DFT results

We ran HISS on arsenic substituting for a threefold-coordinated silicon atom bonded to three nitrogen atoms close to the interface of SiO2 on Si3N4 (6.8 angstroms inside the Si3N4 (amorphous) from interface 1) (remark: one site in one model; shallow levels aren't counted) and found that its stable charge with the Fermi level at the VBM of amorphous Si3N4 is 2 e and its stable charge with the Fermi level at the CBM of amorphous Si3N4 is -2 e.